DFT results

When Pb2SSe (Pmm2) is calculated with GGA-PBE, the electron effective mass is 0.12 m_e.
When ZrHfSi2O8 (No. 82) is calculated with GGA-PBE, the electron effective mass is 8.05 m_e.
When Mg2Cd3S4Te (I-4m2) is calculated with GGA-PBEsol, the electron effective mass is 0.15 m_e.
We ran GGA-PBEsol on LiZnP (F-43m) (+1% biaxial strain in the (001) plane) (remark: doubtful: the result may have an error that comes from the set-up or the analysis) and found that its electron effective mass is 0.32 m_e.
We ran GGA-PBEsol on Sn2Cd4Se3Te3 (P3m1) (remark: doubtful) and found that its electron effective mass is 0.19 m_e.
We ran optB88-vdW on Mo4S5Se3 (No. 156) (remark: doubtful: the gap is so narrow that the bands may be inverted) and found that its electron effective mass is 0.78 m_e.
We ran GGA-PBEsol on PbTi2SiO8 (P3m1) and found that its electron effective mass is 0.77 m_e.
We ran LDA on AlBN2 (No. 115) (-3.6% (001) biaxial strain) and found that its electron effective mass is 0.50 m_e.
When ZnCdMg2O4 (No. 123) is calculated with GGA-PBE (remark: doubtful: the gap is so narrow that the bands may be inverted), the electron effective mass is 0.21 m_e.
When Cd2ZnSeTe2 (Imm2) is calculated with LDA, the electron effective mass is 0.06 m_e.
We ran r²SCAN on HfZrTi2O8 (P2) (+1.5% uniaxial strain along [010]) and found that its electron effective mass is 2.11 m_e.
When GaInSc2Se6 (No. 146) (-1% (0001) biaxial strain) is calculated with GGA-PBEsol (remark: doubtful: the gap is so narrow that the bands may be inverted), the electron effective mass is 0.45 m_e.
We ran PW91 on ZrGeSi2O8 (No. 5) (-1.5% (100) biaxial strain) and found that its electron effective mass is 0.72 m_e.
We ran LDA on AlLuLa2O6 (No. 12) (ε_[001] = -0.8%, uniaxial) and found that its electron effective mass is 1.03 m_e.
We ran AM05 on Si2CO6 (No. 21) (under 5 GPa) and found that its electron effective mass is 0.72 m_e.
When CSn2N4 (No. 6) is calculated with GGA-PBEsol (remark: doubtful: the gap is so narrow that the bands may be inverted), the electron effective mass is 0.22 m_e.
When InAl2N3 (Cc) (-0.75% biaxial strain in the (001) plane) is calculated with GGA-PBEsol, the electron effective mass is 0.24 m_e.
When Hf2ScKO6 (No. 38) is calculated with SCAN (remark: doubtful), the electron effective mass is 2.12 m_e.
When TiMgGeO5 (No. 38) (ε_biax = +2.4% in the (010) plane, all other strains zero) is calculated with r2SCAN+rVV10, the electron effective mass is 1.04 m_e.
We ran PBE+D3 on Mg4CaBaP4 (No. 10) (ε_biax = +3% in the (100) plane, all other strains zero) (remark: doubtful) and found that its electron effective mass is 0.34 m_e.
When NaLaZr2O6 (Amm2) is calculated with GGA-PBEsol (remark: doubtful), the electron effective mass is 0.78 m_e.
As measured, unstrained CdS (phase not stated) has an electron mass of 0.2 m_e (isotropic). We ran GGA-PBEsol on CdS (cadmium(II) sulfide) (No. 186) (+1.5% (10-10) biaxial strain) and found that its electron effective mass is 0.11 m_e.
When Al3GaIn2N6 (No. 8) is calculated with PBE+D3, the electron effective mass is 0.21 m_e.
We ran GGA-PBEsol on Ta2LiAgO6 (No. 146) and found that its electron effective mass is 0.86 m_e.
When Al3InZn2O8 (No. 166) (+3.6% [1-100]/[0001] shear strain) is calculated with PBE+D3(BJ), the electron effective mass is 0.30 m_e.
When Sn2Pb3Se2Te3 (No. 107) (under uniaxial strain of +3% in the [110] direction, other dimensions fixed) is calculated with r²SCAN, the electron effective mass is 0.46 m_e.
When ZnSeO3 (zinc selenite) (No. 61) is calculated with GGA-PBE, the electron effective mass is 0.94 m_e.
We ran r2SCAN+rVV10 on Sn2GeSiO8 (No. 6) (ε_biax = +1.5% in the (001) plane, all other strains zero) and found that its electron effective mass is 0.22 m_e.
When Sn2CaBaO6 (No. 123) (cell parameters taken from BaPbSn2O6) is calculated with GGA-PBEsol, the electron effective mass is 0.18 m_e.
We ran r²SCAN on Cd2Bi2S4IBr (Cm) (+3.6% biaxial strain in the (001) plane) and found that its electron effective mass is 0.36 m_e.
We ran GGA-PBEsol on ZnCs2SeSO6 (No. 166) and found that its electron effective mass is 0.55 m_e.
When MoVTaO8 (No. 8) (ε_[001] = -2%, uniaxial) is calculated with r²SCAN, the electron effective mass is 1.17 m_e.